Calculated properties

Within optB88-vdW//rev-vdW-DF2, the dissociation step *CHCHCHCHCH → *CHCHCHCH + *CH on the (100) facet of TiN terminated by both N and Ti (remark: not checked against measurements) is found to have a reaction energy (each species adsorbed separately) of 1.14 eV.